CaBe2As2 in P-3m1, trigonal by r2SCAN meta-GGA -> magnetic moment per atom 0.00 Bohr magnetons per atom
K2Ti(OH)6 in R-3, rhombohedral by HSE06 hybrid DFT -> calculated direct band gap 5.40 eV
Ir4ZnAl3 in Pmmm, orthorhombic by a learned potential, at 300 K with vibrations, on a structure that the potential relaxed and DFT didn't -> vibrationally corrected equilibrium volume at room temperature (machine learning interatomic potential) 13.40 A^3/atom
K3YSb2O6 in P-3m1, trigonal by HSE06 hybrid DFT -> calculated energy gap 3.86 eV
Ca2NbO4 in Pbam, orthorhombic by r2SCANh -> calculated energy gap 1.70 eV
MgGeF6 in R-3, rhombohedral by HSE06 hybrid DFT -> calculated energy gap 8.73 eV
In2AsP in P-4m2, (112) surface by r2SCAN meta-GGA -> ionization potential 5.23 eV
Cd2OS in I-42d, tetragonal by r2SCAN+U -> shear modulus 16 GPa, modulus of elasticity 46 GPa